- PtKO₆I [#149]: r2SCAN+D3(BJ) (remark: doubtful) conduction-band effective mass 2.61 m₀
- ordered Mg₀.₅Cd₀.₅SiS₃ [#146]: mBEEF conduction-band effective mass 0.57 m₀
- K₂RbCsOI₂ [#107]: r2SCAN meta-GGA conduction-band effective mass 0.36 m₀
- SrMg2P2O8 [P-3]: r2SCAN meta-GGA conduction-band effective mass 0.51 m₀
- Ba2GeI6 [R-3m]: DFT-LDA conduction-band effective mass 0.40 m₀
- CdAgCsSe₂ [#67]: PBEsol+D3 conduction-band effective mass 0.24 m₀
- Al₂Ga₃InN₆ [#25]: DFT (PBEsol) conduction-band effective mass 0.19 m₀
- ScZnAsSe [#160]: optB88-vdW conduction-band effective mass 0.18 m₀